Task: estimate the DFT (r2SCAN) result for the (111) surface of Li-Au compound Li<sub>6</sub>Au (space group Cmcm).
Answer: surface formation energy 0.54 J/m^2